Calculated properties

[DFT-r2SCAN] Zr6Hf3O (Cmc21): states at the Fermi level = 0.54 per eV per atom